First-principles data

rhombohedral NbO (niobium oxide) (space group No. 166) / HSE / mean density of states in a window of roughly ±0.2 eV centred on EF 0.377 states/eV per atom / average electron speed at the Fermi level 8.958 10⁵ m/s
cubic Ca-Li-Lu-In compound CaLiLuIn (space group No. 216) / SevenNet-l3i5 (machine-learned potential) / cell volume per atom 26.4 Å^3/atom
NbS (space group P-6m2), +2% biaxial strain in the (10-10) plane / LDA (remark: without LO-TO splitting) / highest-frequency Γ mode without LO–TO splitting 358 cm-1
trigonal ordered Ti₀.₅Zr₀.₅VN₂ (space group No. 156), on the lattice of TiNbV2N4 / GGA-PBEsol / basal-plane resistivity due to electron-phonon scattering at 300 K 63.26 μΩ-cm / phonon-limited electrical resistivity ρc at 300 K 29.85 μΩ-cm / electron-phonon coupling strength λ 0.807 / electronic mean free path ℓ at 300 K 2.807 nm
ZnAl2HfN4 (space group I-42m) / PET-MAD-S 1.6 (machine-learned potential) (remark: without LO-TO splitting) / highest-frequency Γ mode without LO–TO splitting 743 cm-1
Cu2RhAl3 (space group Cmmm) / r²SCAN / lowest q = 0 optical phonon frequency ν_opt (minus sign if imaginary) 76.98 cm-1
orthorhombic ordered Ga₀.₇₅Al₀.₂₅Sb₀.₅As₀.₅ (space group No. 25) / HSE / calculated band gap 0.79 eV
cubic WO₂ (tungsten oxide) (space group No. 225), +1% biaxial strain in the (001) plane / r²SCAN / resistivity–mean free path product in the basal plane 6.878 10⁻¹⁶ Ω m² / ρλ along the c-axis 5.286 10⁻¹⁶ Ω m² / energy relative to the unstrained structure 0.395 meV/atom / direction-averaged in-plane stress σip (positive for tension) 1.586 GPa